Calculated properties

optB88-vdW//r2SCAN+rVV10 predicts that the reaction HfCl4 → HfCl4* (between the inhibitors) at a full inhibitor layer of trimethoxy(propyl)silane (bound by Si(nPr)(OMe)3 → SiC5H13O2* + CH2O* + ½ H2; 2.0 per nm²), less one molecule per cell, on bare Mo(110) (1.54 nm² cell) (remark: not checked against measurements) has a final-state energy with products adsorbed, relative to reactants at infinite separation of -2.78 eV. r2SCAN+rVV10//rev-vdW-DF2 gives CH2C(CH)O* + O* → CH2C(C)O* + OH* on Ru(0001) (remark: not checked against measurements) a surface reaction energy ΔE, each adsorbate in its own cell of 0.48 eV. RPBE//rev-vdW-DF2 predicts that the reaction CF3C(O)CC(CF3)O* → CC(CF3)O* + CF3CO* on Rh(111) (remark: not checked against measurements) has a surface reaction energy ΔE, each adsorbate in its own cell of -0.13 eV. optB88-vdW//r2SCAN+rVV10 predicts that the reaction [C2H3O2]* + Mo(cht)(CO)3 → [C2H3O2]Mo(cht)(CO)2* + CO (Mo(cht)(CO)3 = tricarbonyl(cycloheptatriene)molybdenum) at a full inhibitor layer of acetic acid (bound by AcOH + OH* → C2H3O2* + H2O; 3.4 per nm²), less one molecule per cell, on a-SiO2 (4.1 OH/nm²) (lateral cell area: 1.45 nm²) (remark: not checked against measurements; one patch of a glass that a learned potential made; the slab has a lower form) has a final-state energy with products adsorbed, relative to reactants at infinite separation of 0.33 eV and a net reaction energy with reactants and products at infinite separation of 0.64 eV. ωB97M-V//r2SCAN+rVV10 gives the reaction O-H* + Si2Cl6 → O-Si(SiCl3)Cl2* + HCl (first ligand exchange; SiCl3 = trichlorosilyl) on hydroxylated α-Al2O3(0001) with 15.3 bridging OH/nm² (1.37 nm² slab cell) (remark: not checked against measurements; other bonds change too) a net reaction energy including product desorption, from separated reactants to separated products of -0.71 eV, a ΔE_rxn from the separated reactants to the adsorbed products, prior to desorption of -1.29 eV and a product desorption energy of 0.58 eV. RPBE//r2SCAN+rVV10 predicts that the reaction SnCl4(g) → SnCl3* + Cl* (dissociative adsorption) at two top atoms that surface each other across a trough (bare Si and bare Si) on Si(110) surface with all other surface sites capped by H (1.25 nm² slab cell) (remark: not checked against measurements) has a reaction energy from separated reactants to product of -2.04 eV. r2SCAN+rVV10//rev-vdW-DF2 gives SiH2OH* → SiH2* + OH* on the Si-terminated (10-11) surface of hexagonal MoSi2 (remark: not checked against measurements; the surface itself rearranges) a surface reaction energy ΔE, each adsorbate in its own cell of -0.12 eV. r2SCAN+rVV10 gives the reaction SiMe3(NMe2) → SiMe3* + NMe2* (SiMe3(NMe2) = (dimethylamino)trimethylsilane) on tungsten (110) surface with an ordered (2×1) oxygen adlayer in three-fold hollows at half-monolayer coverage (lateral cell area: 1.13 nm²) (remark: not checked against measurements) a final-state energy with products adsorbed, relative to reactants at infinite separation of -1.52 eV. optB88-vdW//rev-vdW-DF2 gives the reaction AlH(N(CH3)2)2* → AlH(N(CH3)2)* + N(CH3)2* on Al/Co-terminated CoAl(110) (remark: this method puts whole depositions too far uphill) a surface reaction energy ΔE, each adsorbate in its own cell of 0.35 eV. r2SCAN+rVV10//rev-vdW-DF2 predicts that the elementary step SiHI2* + * → SiHI* + I* on NbSi2(10-12) with Si termination (remark: not checked against measurements) has a surface reaction energy ΔE, each adsorbate in its own cell of -0.95 eV. optB88-vdW//r2SCAN+rVV10 predicts that the reaction [C2H6N]* + Ru(dmbd)(CO)3 → [C2H6N]Ru(dmbd)(CO)2* + CO (Ru(dmbd)(CO)3 = tricarbonyl(2,3-dimethylbutadiene)ruthenium) at a full inhibitor layer of bis(dimethylamino)dimethylsilane (bound by SiMe2(NMe2)2 → SiC4H12N* + C2H6N*; 1.1 per nm²), less one molecule per cell, on clean (100) surface of TiN (lateral cell area: 1.78 nm²) (remark: not checked against measurements) has a final-state energy with products adsorbed, relative to reactants at infinite separation of 0.54 eV and a net reaction energy with reactants and products at infinite separation of 0.81 eV. r2SCAN+rVV10//rev-vdW-DF2 gives the reaction CH* → C* + H* on Si/Ti-terminated C54-TiSi2(131) (axes a < b < c) (remark: not checked against measurements; the surface itself rearranges) a surface reaction energy ΔE, each adsorbate in its own cell of 0.84 eV. r2SCAN+rVV10//rev-vdW-DF2 gives NO* → N* + O* on Ir(111) (remark: not checked against measurements) a surface reaction energy ΔE, each adsorbate in its own cell of -1.25 eV. optB88-vdW//r2SCAN+rVV10 predicts that the reaction ZrCl4 → ZrCl3* + Cl* on amorphous Si3N4 surface with 4.3 NH2 nm⁻² and 4.3 NH nm⁻² (lateral cell area: 1.16 nm²) (remark: not checked against measurements; its edge-sharing tetrahedra may be unusually reactive; one patch of a glass that a learned potential made; other bonds change too; the slab has a lower form) has a final-state energy with products adsorbed, relative to reactants at infinite separation of -1.97 eV.